Calculated properties

monoclinic NiRu$_3$As$_6$P$_2$ in P2/m, monoclinic; r²SCAN; interband ε2 (3 eV) 16; interband ε2 (5 eV) 15
tetragonal CrAm$_2$O$_4$ in I4/mmm, tetragonal; r2SCAN+U; electrons per atom (filled shells, O 2p) 4.9; band centre from the Fermi level (filled shells, O 2p) -4.91 eV